Computed values

When an O atom (bonded to 3 Ga and 1 Zn; 2.55 Å from the defect) at an O vacancy with one H 2.9 Å away (charge -1; as H on metal; the missing O was bonded to 3 Ga; the metals nearest to the vacant site are Ga at 1.5 Å, Ga at 1.6 Å, Ga at 2.1 Å, Ga at 3.1 Å and Ga at 3.5 Å) in amorphous Ga-Zn oxide (Ga:Zn = 5:1) is calculated with r²SCAN (remark: not checked against measurements; a learned potential made the glass; metals trap two of the electrons; without the cell's charged background, about 0.2 eV higher per unit of positive charge; with the core hole its sign may differ), the initial-state contribution to the O 1s binding energy shift from the average over O atoms in the defect-free film is -0.27 eV and the initial-state O 1s core-level shift (CLS) from the same atom's binding energy in the pristine structure is -0.09 eV.
When an O atom (bonded to 2 Ga and 1 Zn; 2.68 Å from the defect) at an O vacancy holding one H (charge +1; as H on metal; the missing O was bonded to 2 Ga and 2 Zn; nearest metals Ga at 1.8 Å, Ga at 2.1 Å, Zn at 2.4 Å, Zn at 2.4 Å and Zn at 3.5 Å) in amorphous Ga-Zn oxide (Ga:Zn = 1:1) is calculated with r²SCAN (remark: not checked against measurements; a learned potential made the glass; without the cell's charged background, about 0.2 eV higher per unit of positive charge; with the core hole its sign may differ), the initial-state contribution to the O 1s binding energy shift from the average over O atoms in the defect-free film is -0.14 eV and the initial-state O 1s core-level shift (CLS) from the same atom's binding energy in the pristine structure is 0.32 eV.
We ran r²SCAN on an O atom (bonded to 2 In and 2 Zn; to 2 In and 1 Zn without the defect; 3.43 Å from the defect) at interstitial H (charge -1; as a hydroxyl; nearest metals Zn at 2.5 Å, Zn at 2.8 Å, In at 2.8 Å, In at 2.8 Å and Zn at 2.8 Å) in amorphous 5:1:3 indium-gallium-zinc oxide (remark: not checked against measurements; a learned potential made the glass; it may ionize in a larger cell; metals trap two of the electrons, and in HSE06 such forms are almost never as stable as charge +1; includes a lasting rearrangement of the glass; without the cell's charged background, about 0.2 eV higher per unit of positive charge; with the core hole its sign may differ) and found that its initial-state contribution to the O 1s binding energy shift from the average over O atoms in the defect-free film is 0.49 eV and its initial-state O 1s core-level shift (CLS) from the same atom's binding energy in the pristine structure is 0.78 eV.
When an O atom (bonded to 2 In and 1 Zn; 3.01 Å from the defect) at an O vacancy (charge 0; the missing O was bonded to 3 In; nearest metals In at 1.9 Å, In at 1.9 Å, In at 2.5 Å, In at 3.0 Å and Ga at 3.4 Å) in amorphous 3:2:1 indium-gallium-zinc oxide is calculated with r²SCAN (remark: not checked against measurements; a learned potential made the glass; with the core hole its sign may differ), the initial-state contribution to the O 1s binding energy shift from the average over O atoms in the defect-free film is 0.11 eV and the initial-state O 1s core-level shift (CLS) from the same atom's binding energy in the pristine structure is 0.33 eV.
We ran r²SCAN on an O atom (bonded to 1 In and 2 Ga; 3.16 Å from the defect) at an O vacancy holding two H (charge 0; as two H on metals; the missing O was bonded to 1 In and 2 Zn; nearest metals Zn at 2.0 Å, In at 2.0 Å, Zn at 2.3 Å, In at 3.2 Å and Ga at 3.5 Å) in amorphous 3:1:2 indium-gallium-zinc oxide (remark: not checked against measurements; a learned potential made the glass; with the core hole its sign may differ) and found that its initial-state contribution to the O 1s binding energy shift from the average over O atoms in the defect-free film is 0.75 eV and its initial-state O 1s core-level shift (CLS) from the same atom's binding energy in the pristine structure is 0.01 eV.
We ran r²SCAN on an O atom (bonded to 1 Ga and 2 Zn; to 1 Ga and 3 Zn without the defect; 2.81 Å from the defect) at an O vacancy holding one H (charge -1; as H on metal; the missing O was bonded to 1 Ga and 3 Zn; nearest metals Zn at 1.7 Å, Ga at 1.8 Å, Zn at 2.1 Å, Zn at 2.1 Å and Ga at 3.4 Å) in amorphous 1:3:6 indium-gallium-zinc oxide (remark: not checked against measurements; a learned potential made the glass; it may ionize in a larger cell; metals trap two of the electrons, and in HSE06 such forms are almost never as stable as charge +1; without the cell's charged background, about 0.2 eV higher per unit of positive charge; with the core hole its sign may differ) and found that its initial-state contribution to the O 1s binding energy shift from the average over O atoms in the defect-free film is -0.57 eV and its initial-state O 1s core-level shift (CLS) from the same atom's binding energy in the pristine structure is -0.13 eV.
When an O atom (bonded to 2 In and 2 Zn; 2.69 Å from the defect) at interstitial H (charge -1; as H on metal; nearest metals Zn at 1.7 Å, In at 2.0 Å, Zn at 2.8 Å, In at 3.3 Å and Zn at 3.4 Å) in amorphous 1:1:4 indium-gallium-zinc oxide is calculated with r²SCAN (remark: not checked against measurements; a learned potential made the glass; usually not the lowest form at this charge; without the cell's charged background, about 0.2 eV higher per unit of positive charge; with the core hole its sign may differ), the initial-state contribution to the O 1s binding energy shift from the average over O atoms in the defect-free film is 0.56 eV and the initial-state O 1s core-level shift (CLS) from the same atom's binding energy in the pristine structure is -0.24 eV.
We ran r²SCAN on an O atom (bonded to 4 In; 2.93 Å from the defect) at an O vacancy with one H 3.8 Å away (charge -1; as H on metal; the missing O was bonded to 3 In; the metals nearest to the vacant site are In at 1.8 Å, In at 1.9 Å, In at 2.2 Å, In at 3.5 Å and In at 3.5 Å) in amorphous In2O3 (remark: not checked against measurements; a learned potential made the glass; it may ionize in a larger cell; metals trap two of the electrons, and in HSE06 such forms are almost never as stable as charge +1; without the cell's charged background, about 0.2 eV higher per unit of positive charge; with the core hole its sign may differ) and found that its initial-state contribution to the O 1s binding energy shift from the average over O atoms in the defect-free film is 0.23 eV and its initial-state O 1s core-level shift (CLS) from the same atom's binding energy in the pristine structure is -0.12 eV.
We ran r²SCAN on an O atom (bonded to 2 Ga and 1 Zn; 2.73 Å from the defect) at interstitial H (charge -1; as H on metal; nearest metals Ga at 1.6 Å, Ga at 2.7 Å, Zn at 2.8 Å, Zn at 3.0 Å and Ga at 3.0 Å) in Ga-Zn-O in the amorphous phase (Ga:Zn at. ratio 2:1) (remark: not checked against measurements; a learned potential made the glass; usually not the lowest form at this charge; includes a lasting rearrangement of the glass; without the cell's charged background, about 0.2 eV higher per unit of positive charge; with the core hole its sign may differ) and found that its initial-state contribution to the O 1s binding energy shift from the average over O atoms in the defect-free film is 0.26 eV and its initial-state O 1s core-level shift (CLS) from the same atom's binding energy in the pristine structure is -0.04 eV.
When an O atom (bonded to 3 Ga; 2.92 Å from the defect) at an O vacancy holding two H (charge +2; as one H on metal and a hydroxyl; the missing O was bonded to 1 In, 1 Ga and 1 Zn; nearest metals Ga at 2.1 Å, Zn at 2.2 Å, In at 2.7 Å, Ga at 2.8 Å and Zn at 3.1 Å) in amorphous In-Ga-Zn oxide (In:Ga:Zn = 1:4:1) is calculated with r²SCAN (remark: not checked against measurements; a learned potential made the glass; without the cell's charged background, about 0.2 eV higher per unit of positive charge; with the core hole its sign may differ), the initial-state contribution to the O 1s binding energy shift from the average over O atoms in the defect-free film is 0.17 eV and the initial-state O 1s core-level shift (CLS) from the same atom's binding energy in the pristine structure is 0.30 eV.
We ran r²SCAN on an O atom (bonded to 2 In and 2 Zn; 2.86 Å from the defect) at an O vacancy holding two H (charge 0; as two H on metals; the missing O was bonded to 2 In and 2 Zn; nearest metals In at 2.1 Å, Zn at 2.2 Å, Zn at 2.4 Å, In at 2.8 Å and Zn at 3.0 Å) in amorphous In-Zn oxide (In:Zn = 1:2) (remark: not checked against measurements; a learned potential made the glass; includes a lasting rearrangement of the glass; with the core hole its sign may differ) and found that its initial-state contribution to the O 1s binding energy shift from the average over O atoms in the defect-free film is 0.27 eV and its initial-state O 1s core-level shift (CLS) from the same atom's binding energy in the pristine structure is 0.07 eV.
When an O atom (bonded to 2 In and 1 Zn; 3.81 Å from the defect) at interstitial H (charge -1; as H on metal; nearest metals In at 2.0 Å, In at 2.0 Å, Ga at 2.6 Å, Zn at 3.2 Å and In at 3.3 Å) in amorphous 2:3:1 indium-gallium-zinc oxide is calculated with r²SCAN (remark: not checked against measurements; a learned potential made the glass; usually not the lowest form at this charge; without the cell's charged background, about 0.2 eV higher per unit of positive charge; with the core hole its sign may differ), the initial-state contribution to the O 1s binding energy shift from the average over O atoms in the defect-free film is -0.20 eV and the initial-state O 1s core-level shift (CLS) from the same atom's binding energy in the pristine structure is 0.17 eV.
We ran r²SCAN on an O atom (bonded to 1 In and 2 Zn; to 1 In, 1 Ga and 2 Zn without the defect; 3.25 Å from the defect) at an O vacancy (charge 0; the missing O was bonded to 1 Ga and 3 Zn; nearest metals Zn at 1.2 Å, Ga at 1.9 Å, Zn at 2.3 Å, Zn at 2.6 Å and Zn at 3.6 Å) in amorphous 2:1:2 indium-gallium-zinc oxide (remark: not checked against measurements; a learned potential made the glass; with the core hole its sign may differ) and found that its initial-state contribution to the O 1s binding energy shift from the average over O atoms in the defect-free film is -0.07 eV and its initial-state O 1s core-level shift (CLS) from the same atom's binding energy in the pristine structure is -0.39 eV.
We ran r²SCAN on an O atom (neighbours Ga at 1.88 Å (which has 4 O), Zn at 1.98 Å (4 O), Zn at 2.04 Å (4 O), In at 2.48 Å (6 O)) in amorphous 1:2:1 indium-gallium-zinc oxide (pristine, quenched model 6) (remark: not checked against measurements; a learned potential made the glass) and found that its initial-state contribution to the O 1s binding energy shift from the average over O atoms in the defect-free film is 0.09 eV.
We ran r²SCAN on an O atom (bonded to 3 In and 1 Zn; 3.25 Å from the defect) at an O vacancy holding one H (charge -1; as H on metal; the missing O was bonded to 2 In and 2 Zn; nearest metals Zn at 2.1 Å, Zn at 2.2 Å, In at 2.5 Å, In at 2.5 Å and In at 3.2 Å) in In-Zn-O in the amorphous phase (In:Zn at. ratio 2:1) (remark: not checked against measurements; a learned potential made the glass; the structure isn't a minimum in HSE06; it may ionize in a larger cell; metals trap two of the electrons, and in HSE06 such forms are almost never as stable as charge +1; includes a lasting rearrangement of the glass; without the cell's charged background, about 0.2 eV higher per unit of positive charge; with the core hole its sign may differ) and found that its initial-state contribution to the O 1s binding energy shift from the average over O atoms in the defect-free film is 0.32 eV and its initial-state O 1s core-level shift (CLS) from the same atom's binding energy in the pristine structure is 0.15 eV.
When an O atom (bonded to 1 Ga and 3 Zn; 3.82 Å from the defect) at an O vacancy holding one H (charge -1; as H on metal; the missing O was bonded to 2 Ga and 1 Zn; nearest metals Zn at 1.8 Å, Ga at 1.9 Å, Ga at 2.1 Å, Zn at 2.7 Å and Ga at 3.4 Å) in Ga-Zn-O in the amorphous phase (Ga:Zn at. ratio 1:2) is calculated with r²SCAN (remark: not checked against measurements; a learned potential made the glass; metals trap two of the electrons, and in HSE06 such forms are almost never as stable as charge +1; without the cell's charged background, about 0.2 eV higher per unit of positive charge; with the core hole its sign may differ), the initial-state contribution to the O 1s binding energy shift from the average over O atoms in the defect-free film is 0.28 eV and the initial-state O 1s core-level shift (CLS) from the same atom's binding energy in the pristine structure is -0.15 eV.
We ran r²SCAN on an O atom (bonded to 1 In and 2 Ga; 3.05 Å from the defect) at interstitial H (charge +1; as a hydroxyl; nearest metals Ga at 2.3 Å, Ga at 2.5 Å, In at 2.5 Å, Ga at 2.6 Å and Ga at 3.0 Å) in amorphous In-Ga oxide (In:Ga = 1:5) (remark: not checked against measurements; a learned potential made the glass; without the cell's charged background, about 0.2 eV higher per unit of positive charge; with the core hole its sign may differ) and found that its initial-state contribution to the O 1s binding energy shift from the average over O atoms in the defect-free film is -0.17 eV and its initial-state O 1s core-level shift (CLS) from the same atom's binding energy in the pristine structure is -0.03 eV.
When an O atom (neighbours Ga at 1.85 Å (which has 4 O), In at 2.10 Å (5 O), In at 2.18 Å (6 O); 3.98 Å from the defect) at an O vacancy (charge +2; the missing O was bonded to 3 Ga; nearest metals Ga at 2.0 Å, Ga at 2.2 Å, Ga at 2.3 Å, Ga at 3.2 Å and In at 3.5 Å) in In-Ga-O in the amorphous phase (In:Ga at. ratio 1:1) is calculated with r²SCAN (remark: not checked against measurements; a learned potential made the glass; without the cell's charged background, about 0.2 eV higher per unit of positive charge; with the core hole its sign may differ), the initial-state contribution to the O 1s binding energy shift from the average over O atoms in the defect-free film is -0.06 eV and the initial-state O 1s core-level shift (CLS) from the same atom's binding energy in the pristine structure is 0.38 eV.
When an O atom (bonded to 4 Zn; 3.48 Å from the defect) at interstitial H (charge +1; as a hydroxyl; nearest metals Zn at 2.2 Å, Zn at 2.5 Å, In at 2.7 Å, In at 2.8 Å and Zn at 2.8 Å) in In-Zn-O in the amorphous phase (In:Zn at. ratio 1:3) is calculated with r²SCAN (remark: not checked against measurements; a learned potential made the glass; without the cell's charged background, about 0.2 eV higher per unit of positive charge; with the core hole its sign may differ), the initial-state contribution to the O 1s binding energy shift from the average over O atoms in the defect-free film is 0.08 eV and the initial-state O 1s core-level shift (CLS) from the same atom's binding energy in the pristine structure is 0.11 eV.
When an O atom (bonded to 1 In, 1 Ga and 1 Zn; 2.98 Å from the defect) (the lower in shift of 2 such) at an O vacancy (charge 0; the missing O was bonded to 3 In and 1 Zn; nearest metals Zn at 1.9 Å, In at 1.9 Å, In at 2.1 Å, In at 2.3 Å and Ga at 3.3 Å) in amorphous 2:1:3 indium-gallium-zinc oxide is calculated with r²SCAN (remark: not checked against measurements; a learned potential made the glass; with the core hole its sign may differ), the initial-state contribution to the O 1s binding energy shift from the average over O atoms in the defect-free film is -0.04 eV and the initial-state O 1s core-level shift (CLS) from the same atom's binding energy in the pristine structure is 0.01 eV.
When an O atom (bonded to 2 In, 1 Ga and 1 Zn; 3.04 Å from the defect) at interstitial H (charge -1; as a hydroxyl; nearest metals Zn at 2.5 Å, Zn at 2.6 Å, Ga at 2.6 Å, Zn at 2.7 Å and Zn at 3.0 Å) in amorphous 5:1:6 indium-gallium-zinc oxide is calculated with r²SCAN (remark: not checked against measurements; a learned potential made the glass; it may ionize in a larger cell; metals trap two of the electrons, and in HSE06 such forms are almost never as stable as charge +1; includes a lasting rearrangement of the glass; without the cell's charged background, about 0.2 eV higher per unit of positive charge; with the core hole its sign may differ), the initial-state contribution to the O 1s binding energy shift from the average over O atoms in the defect-free film is -0.16 eV and the initial-state O 1s core-level shift (CLS) from the same atom's binding energy in the pristine structure is -0.13 eV.
When an O atom (bonded to 3 Ga; 2.45 Å from the defect) (the higher in shift of 2 such) at interstitial H (charge -1; as a hydroxyl; nearest metals Ga at 2.5 Å, Ga at 2.6 Å, Ga at 3.1 Å, Ga at 3.1 Å and Ga at 3.2 Å) in amorphous Ga2O3 is calculated with r²SCAN (remark: not checked against measurements; a learned potential made the glass; metals trap two of the electrons; includes a lasting rearrangement of the glass; without the cell's charged background, about 0.2 eV higher per unit of positive charge; with the core hole its sign may differ), the initial-state contribution to the O 1s binding energy shift from the average over O atoms in the defect-free film is 0.15 eV and the initial-state O 1s core-level shift (CLS) from the same atom's binding energy in the pristine structure is -0.15 eV.
When an O atom (bonded to 4 In and 1 Zn; 2.60 Å from the defect) at an O vacancy holding one H (charge -1; as H on metal; the missing O was bonded to 2 In and 2 Zn; nearest metals Zn at 1.7 Å, Zn at 1.9 Å, In at 2.4 Å, Zn at 2.5 Å and Ga at 3.2 Å) in amorphous 3:1:1 indium-gallium-zinc oxide is calculated with r²SCAN (remark: not checked against measurements; a learned potential made the glass; it may ionize in a larger cell; metals trap two of the electrons, and in HSE06 such forms are almost never as stable as charge +1; includes a lasting rearrangement of the glass; without the cell's charged background, about 0.2 eV higher per unit of positive charge; with the core hole its sign may differ), the initial-state contribution to the O 1s binding energy shift from the average over O atoms in the defect-free film is -0.51 eV and the initial-state O 1s core-level shift (CLS) from the same atom's binding energy in the pristine structure is 0.03 eV.
We ran r²SCAN on an O atom (bonded to 3 In and 1 Zn; 3.55 Å from the defect) at an O vacancy with one H 3.7 Å away (charge -1; as H on metal; the missing O was bonded to 2 Ga and 1 Zn; the metals nearest to the vacant site are Zn at 1.4 Å, In at 1.9 Å, Zn at 2.3 Å, Ga at 3.0 Å and Zn at 3.3 Å) in amorphous 1:1:2 indium-gallium-zinc oxide (remark: not checked against measurements; a learned potential made the glass; metals trap two of the electrons, and in HSE06 such forms are almost never as stable as charge +1; without the cell's charged background, about 0.2 eV higher per unit of positive charge; with the core hole its sign may differ) and found that its initial-state contribution to the O 1s binding energy shift from the average over O atoms in the defect-free film is -0.32 eV and its initial-state O 1s core-level shift (CLS) from the same atom's binding energy in the pristine structure is -0.36 eV.